Calculated properties

## R3m InGaZnO4 with 11.1% of the In atoms replaced by Si (1.4×10²¹ cm⁻³), crystal with Ga and Zn in separate layers, periodic array of neutral dopants, at the undoped r2SCAN lattice, no spin-orbit coupling
r2SCAN results
remark: the same calculation in HSE06 missed its lab check
calculated change in the band gap (undoped host with as many electrons in jellium): -0.002 eV
rise of the absorption edge (undoped host with as many electrons in jellium): 1.355 eV
optical effective mass (undoped host with as many electrons in jellium): 0.465 m_e
unscreened plasma energy (undoped host with as many electrons in jellium): 2.01 eV

## In-doped Si3Ge (P-4m2, 1.5×10²¹ cm⁻³, 4.17% of Si sites substituted), ordered alloy, periodic array of neutral dopants, site beside 2 Si and 2 Ge, at the undoped r2SCAN lattice, site symmetry mm2, no spin-orbit coupling
HSE06 on r²SCAN geometries results
remark: this method missed its lab check; another form is close in energy, and other methods may prefer it
calculated change in the band gap (undoped host with as many holes in jellium): -0.002 eV
optical effective mass (undoped host with as many holes in jellium): 0.374 m_e
unscreened plasma energy (undoped host with as many holes in jellium): 2.36 eV